First-principles data

Formula, System, Functional, Remark, E_ads (negative for stable adsorption) [eV]
NF3 on hydroxylated α-quartz SiO2(0001) with 9.7 geminal (Q2) silanols per nm², 0.70 intact molecules per nm², RPBE-D3//r2SCAN+rVV10, the same calculation in r2SCAN+rVV10 missed its lab check, -0.10